Simulation summary

PBEsol+DMFT predicts that trigonal Fe-In compound Fe2In3 in P-3m1, No. 164 (+1% biaxial strain in the (0001) plane) has a largest lasting magnetic moment of any d shell in the paramagnetic regime of 1.810 μ_B, a max. d-shell μ_inst of 2.296 μ_B and an effective mass enhancement of 4.780. rev-vdW-DF2 gives rhombohedral Bi4O3Te3 in R3m, No. 160 a me* of 0.19 m_e. SevenNet-0 (machine-learned potential) gives tetragonal barium titanium tin sulfide (Ba2TiSnS6) in P4mm, No. 99 (remark: doubtful: it relaxed to a cell whose proportions differ from the given one's by over 8%; without LO-TO splitting) a highest phonon wavenumber at q = 0 (without LO–TO splitting) of 430 cm^-1. HSE12s gives rhombohedral Ga7P2Bi4Sb in R3m, No. 160 (remark: doubtful) a calculated Eg (direct) of 0.201 eV.